[PBEsol+DMFT] CoIr [R3m] (remark: not the ground state): largest lasting moment of a d shell in the paramagnet = 0.762 μB, largest instantaneous moment of a d shell = 1.625 μB
[hybrid DFT (HSE06)] Ag2InO4Sc(10-10) surface [P-3m1], 14.0-Å-thick slab: ionization energy = 6.06 eV